Simulation summary

* Rh(211): cyclo[CCH(O)CHCHCHCH]* → cyclo[CCCH(O)CHCHCH]* + H*: harmonic transition-state theory on rev-vdW-DF2 (remark: this method missed its lab check on barriers) log10 kf(200 °C) in s⁻¹ 8.0, log10 kf(300 °C) in s⁻¹ 8.9, log10 kf(400 °C) in s⁻¹ 9.6, lg(k_rev/s⁻¹) at 300 °C, site-normalised, unit coverages 6.6
* the aqueous conversion of [Ce(HO2)3(H2O)4]⁺ (roughly bicapped square antiprismatic, singlet, ligand bound by 3 O and 3 OH, protonated at coordinated O ×3) to [Ce(HO2)3(H2O)2]⁺ (dodecahedral, singlet, ligand bound by 3 O and 3 OH, protonated at coordinated O ×3), balanced by liquid water; ligand, in any protonation state: peroxide: PBE0-D3(BJ)/SMD//B3LYP-D4 with no outer waters (remark: not checked against measurements) standard Gibbs free energy change at 25 °C 3.7 kJ mol⁻¹